DFT results

SOGGA predicts that Bi2Al4O9 (Pbam) has an enthalpy of formation of -2.5 eV/atom.